{"formula": "amorphous Si3N4 with 4.3 NH2 and 4.3 NH per nm²", "case": "tetraisopropoxohafnium adsorbed on a full inhibitor layer of acetic acid (bound by AcOH + NH2* → C2H3O2* + NH3; 4.3 per nm²), 1.16 nm² cell, gas at 10 Pa", "xc": "transition-state theory on HSE06-D3(BJ)//r2SCAN+rVV10", "remark": "not checked against measurements; crowded by its periodic images; one patch of a glass that a learned potential made; the slab has a lower form; with estimated vibrations", "log10 of the equilibrium fractional coverage by the intact molecule, ignoring reactions (250 °C)": -10.8}
{"formula": "non-crystalline SiO2 with 4.1 surface OH groups per square nanometer", "case": "tricarbonyl(trimethylenemethane)ruthenium adsorbed on a full inhibitor layer of trimethoxy(propyl)silane (bound by Si(nPr)(OMe)3 + H* → SiC5H13O2* + CH4O; 2.8 per nm²), 1.45 nm² cell, gas at 10 Pa", "xc": "transition-state theory on optB88-vdW//r2SCAN+rVV10", "remark": "not checked against measurements; one patch of a glass that a learned potential made; the slab has a lower form; with estimated vibrations", "log10 of the equilibrium fractional coverage by the intact molecule, ignoring reactions (250 °C)": -8.5}
{"formula": "bare Ru(0001)", "case": "bis(cyclopentadienyl)ruthenium adsorbed on a full inhibitor layer of 3-hexyne (bound by hexyne → C6H9* + ½ H2; 3.2 per nm²), less one molecule per cell,, 1.57 nm² cell, gas at 10 Pa", "xc": "transition-state theory on r2SCAN+rVV10", "remark": "not checked against measurements; with estimated vibrations", "log10 of the equilibrium fractional coverage by the intact molecule, ignoring reactions (250 °C)": -7.5}
{"formula": "clean W(110) surface", "case": "tricarbonyl(cycloheptatriene)molybdenum adsorbed on a full inhibitor layer of trimethoxy(propyl)silane (bound by Si(nPr)(OMe)3 → SiC5H13O2* + CH2O* + ½ H2; 2.0 per nm²), 1.48 nm² cell, gas at 10 Pa", "xc": "transition-state theory on optB88-vdW//r2SCAN+rVV10", "remark": "not checked against measurements; with estimated vibrations", "log10 of the equilibrium fractional coverage by the intact molecule, ignoring reactions (250 °C)": -4.5}